DFT results

Q: What does HISS give for a Si dangling bond (backed by two Ge and one O) with B in place of the Si near the interface of HfO2/SiO2 on Si0.75Ge0.25(001) strained to Si (lower Si₀.₇₅Ge₀.₂₅ (001) face against SiO₂, interface 4, 0.4 Å into Si₀.₇₅Ge₀.₂₅) (remark: one site in one model; not checked against measurements)?
A: The passivation reaction energy (negative if exothermic) exchanging atoms with α-rhombohedral B and Si (Fermi level at mid-gap of Si0.75Ge0.25) is -0.35 eV.

Task: estimate the r2SCAN result for a Si dangling bond (backed by two Si and one Ge, a centre of the Pb family) with B in place of the Si near the interface of SiO₂ layer on Si₀.₅Ge₀.₅(001) strained to match silicon in-plane (0.9 Å deep in Si₀.₅Ge₀.₅, measured from interface 1) (remark: one site in one model; not checked against measurements).
Answer: passivation reaction energy (negative if exothermic) exchanging atoms with α-rhombohedral B and Si (Fermi level at mid-gap of Si0.5Ge0.5) 0.09 eV

Task: estimate the HSE06 result for substitutional B at a Si dangling-bond site back-bonded to three N atoms near the SiO₂/Si₃N₄ interface (distance from interface 1 into the amorphous Si₃N₄: 2.0 Å) (remark: one site in one model; not checked against measurements).
Answer: passivation reaction energy (negative if exothermic) exchanging atoms with α-rhombohedral B and Si (Fermi level at mid-gap of amorphous Si3N4) -1.24 eV